Computed values

formula; system; functional; remark; result
thermal ALD of TiN on N/Ti-terminated TiN(100) from Ti(N(CH3)2)3Cp, then NH3, then H2; doses: 10 Pa for 2 s then 100 Pa for 10 s then 100 Pa for 10 s, with 5 s purges; a mean-field microkinetic model on optB88-vdW//rev-vdW-DF2 (worse than guessing on published processes); "this model missed its lab check; the model lacks some of a nitride's states, so a lack of growth may be false; growth from the precursor alone may be false; the model has no sink for the precursor's carbon, so any that stays limits growth"; lower limit of the ALD temperature window (scanned from 50 to 400 °C) 375 °C
MoF6/Si3H8 thermal ALD of MoSi2 on Mo/Si-terminated tetragonal MoSi2(110); doses: 10 Pa for 2 s then 100 Pa for 10 s, with 5 s purges; a mean-field microkinetic model on rev-vdW-DF2 (worse than guessing on published processes); "this model missed its lab check; some by-products' volatility is assumed; saturation is unsure, as dense layers rebuild the surface; the precursor may go on decomposing, so the real window may end far lower; the film may be impure; by-products leave only because the model's crowding weakens their binding; a dose's limit may be the assumed depth at some temperatures"; "lower limit of the ALD temperature window (scanned from 50 to 400 °C) 75 °C; maximum deposition temperature within the ALD window, scanned from 50 to 400 °C 400 °C"
Ru(CO)5/O2 thermal ALD process for Ru on Ru(0001); doses: 10 Pa for 2 s then 100 Pa for 10 s, with 5 s purges; a mean-field microkinetic model on r2SCAN+rVV10//rev-vdW-DF2 (worse than guessing on published processes); "this model missed its lab check; the model has no sink for the precursor's carbon, so any that stays limits growth"; lower limit of the ALD temperature window (scanned from 50 to 400 °C) 100 °C
thermal ALD of Ni on Ni(111) from Ni(CH2CHCH2)Cp, then O2, then NH3; doses: 10 Pa for 2 s then 100 Pa for 10 s then 100 Pa for 10 s, with 5 s purges; a mean-field microkinetic model on optB88-vdW//rev-vdW-DF2 (worse than guessing on published processes); "this model missed its lab check; the model has no sink for the precursor's carbon, so any that stays limits growth; saturation is unsure, as dense layers rebuild the surface"; lower limit of the ALD temperature window (scanned from 50 to 400 °C) 250 °C